AM05 predicts that tetragonal Cs2GeBrCl4I in I4mm has a theoretical E_gap of 1.02 eV.
r2SCAN gives the (010) surface plane of orthorhombic VW4Si10 in Fmmm (7.8 Å thin film) a theoretical E_gap of 0.00 eV.
HSE06 predicts that the (110) surface plane of tetragonal Co4ZnGa3 in P4/mmm (6.0 Å thin film) has a theoretical E_gap of 0.00 eV.
HSE06 gives the (10-10) surface of InBiSe2 in R-3m (8.5 Å film) a theoretical E_gap of 0.00 eV.
BEEF-vdW gives orthorhombic CoPd2Ni5 in Immm a theoretical E_gap of 0.00 eV.
optB88-vdW predicts that the (100) surface plane of orthorhombic La2Ni2Ga in Cmmm (5.9 Å thin film) has a theoretical E_gap of 0.00 eV.
HSE06+D3(BJ) gives a sheet of Li2HOCl in P4mm (2 layers) a theoretical E_gap of 1.20 eV.
HSE12s predicts that the (100) surface plane of tetragonal K2NaScF6 in I4/m (8.9 Å thin film) has a theoretical E_gap of 7.23 eV.
HSE06 gives monoclinic Sr2Ca2SnPb3Te8 in C2/m a theoretical E_gap of 1.86 eV.
HSE06+D3 predicts that a sheet of Li2TeI6 in R-3 (1 layer) has a theoretical E_gap of 2.87 eV.
HSE06+D3(BJ) gives an atomically thin sheet of rhombohedral ZrTi3Se8 in R-3m (1 layer thick) (remark: doubtful) a theoretical E_gap of 0.32 eV.
HSEsol gives the (010) surface plane of orthorhombic La5NiTe2 in Pbam (18.8 Å thin film) a theoretical E_gap of 0.00 eV.
HSE06 predicts that a (110) film of RbScO2 (about 10 Å thick (on the ordered crystal's own axes)) has a theoretical E_gap of 3.95 eV.
r2SCAN gives the (010) surface of Ag2SnSe2Te in Cmc21 (3.8 Å film) a theoretical E_gap of 1.11 eV.
sX-LDA gives triclinic PbSn2ZnSe4 in P1 a theoretical E_gap of 0.73 eV.
HSEsol gives trigonal Hf3Zr6Ti3Fe2Se4 in P31m a theoretical E_gap of 0.00 eV.